{"formula": "Ta5Ni4P4", "sg": "P-1", "case": "Co substituting for Ni, 1 in 8", "xc": "HSEsol", "DOS within ~0.4 eV of E_F [states/eV per atom]": 0.276}
{"formula": "LaNi6Ge4", "sg": "P-6m2", "case": "In substituting for Ge (9-fold site), 1 in 12", "xc": "M06-SX", "DOS within ~0.4 eV of E_F [states/eV per atom]": 0.339}
{"formula": "Y2Sc4Ge3O2", "sg": "I4/mmm", "case": "Si substituting for Ge (9-fold site), 16.7% Si", "xc": "DFT (PBEsol)", "DOS within ~0.4 eV of E_F [states/eV per atom]": 0.512}
{"formula": "FeNb₈S₉", "sg": "No. 160", "case": "large pair separation", "xc": "r2SCAN meta-GGA", "DOS within ~0.4 eV of E_F [states/eV per atom]": 0.575, "electron spin polarization in an energy window around E_F [%]": -15.11, "net spin magnetic moment per cell [μB]": 5.398, "maximum site-projected spin moment [μB]": 3.156}